Crystal & Case & Theory & Remark & Co 2p3/2 BE shift from the substrate signal [eV] \\
\hline
clean Co(0001) surface & surface Co atom (bonded to H and 9 Co; level with the adsorbate-free surface's top heavy atom; one of 3 alike) beside the adsorbed product of the step SiHMe3 → SiMe3* + H*, coverage 1.19 per nm² & RPBE ΔSCF on r2SCAN+rVV10 geometries & its lab check passed, but had no case like this; the product may have lower forms; about the mean of a spin-split line & -0.11 \\